First-principles data

tetragonal BaOSrTe (P4/nmm), 1/1 superlattice by AM05 → mean electron mass 0.34 m_e
monoclinic Br₂Cs₂F₄Hf (C2/m) by r2SCAN meta-GGA → mean electron mass 2.76 m_e
hexagonal Ga₂STe (P6₃mc) by DFT-LDA → mean electron mass 0.20 m_e
monoclinic Bi₂LuO₈Y (C2), 1/1 superlattice by DFT (PBEsol) → mean electron mass 0.28 m_e
orthorhombic InNbO₄ (Cmcm) by MVS → mean electron mass 0.78 m_e
monoclinic AgAuO₄P₂ (Pm), 1/1 superlattice by HLE17 → mean electron mass 0.86 m_e
triclinic CaMo₂O₈Sr (P1̄), 2/2 superlattice by r2SCAN meta-GGA → mean electron mass 2.68 m_e
cubic BiNaSrZn (F4̄3m) by WC (remark: doubtful: the gap is so narrow that the bands may be inverted) → mean electron mass 0.19 m_e
triclinic BaSSeSr₂Te (P1), 1/1 superlattice by mBJ (remark: doubtful) → mean electron mass 0.47 m_e
α-cristobalite GeO₂ by HSE06 hybrid DFT → mean electron mass 0.45 m_e
monoclinic Pb₂S₄SeSn₄Te (Cm), 2/2 superlattice by DFT (PBEsol) → mean electron mass 0.63 m_e
hexagonal HMgPSr (P6̄m2) by DFT (PBEsol) → mean electron mass 0.34 m_e
tetragonal F₂MgP₂Sr₂Zn (P4̄m2), 1/1 superlattice by mBEEF → mean electron mass 0.44 m_e
trigonal Ag₂CaP₂Sr (P3̄m1) by HSEsol → mean electron mass 0.87 m_e
orthorhombic AgCuN₄P₂ (P222₁), 2/2 superlattice by HSE06 hybrid DFT → mean electron mass 0.48 m_e
tetragonal GeSSe (P4̄m2), 2/2 superlattice by r2SCAN meta-GGA → mean electron mass 0.19 m_e
HfZrO4 (Pm), 3 + 3 superlattice by HSE06 hybrid DFT → mean electron mass 1.14 m_e
CsAlBiH (P3m1) by TPSS → mean electron mass 0.06 m_e
trigonal Cd₅Se₂Te₄Zn (P3m1) by SCAN+rVV10 → mean electron mass 0.08 m_e
orthorhombic CuLiO₂Sr (Imma), 1/1 superlattice by vdW-DF2 → mean electron mass 0.78 m_e
orthorhombic ClIO₄PbSb₂Sn (Amm2), 1/1 superlattice by r2SCAN meta-GGA (remark: doubtful: the result may have an error that comes from the set-up or the analysis) → mean electron mass 0.43 m_e
monoclinic InNb₂O₈Sc (P2₁), 2/2 superlattice by r2SCAN meta-GGA (remark: doubtful) → mean electron mass 1.58 m_e
BaMgBiH (P4/nmm) by DFT (PBEsol) → mean electron mass 0.31 m_e
rhombohedral K₂NbO₆Ta (R3m), 1/1 superlattice by DFT (PBEsol) (remark: doubtful: two programs disagree under PBEsol) → mean electron mass 0.47 m_e
rhombohedral Br₂H₂Se₂TiZr (R3m), 1/1 superlattice by DFT-LDA → mean electron mass 1.49 m_e
rhombohedral LiNaO₆Ta₂ (R3), 1/1 superlattice by vdW-DF3-opt2 → mean electron mass 0.90 m_e
monoclinic CdMg₂SSe₃Zn (Cm), 1/1 superlattice by r2SCAN meta-GGA → mean electron mass 0.17 m_e
monoclinic GaIn₃S₂Te₂ (Pm) by DFT (PBEsol) → mean electron mass 0.21 m_e
trigonal HNbSSe (P3m1), 3/3 superlattice by r2SCAN+D3(BJ) → mean electron mass 0.87 m_e
monoclinic Cu₄Ge₂SSe₄Te (Cm), 1/1 superlattice by rSCAN (remark: doubtful: the gap is so narrow that the bands may be inverted) → mean electron mass 0.16 m_e
monoclinic BaS₆Sr (C2), 1/1 superlattice by r2SCAN meta-GGA → mean electron mass 0.93 m_e
NaLiB2C2 (P-6m2), 4 + 4 superlattice by DFT (PBEsol) → mean electron mass 0.34 m_e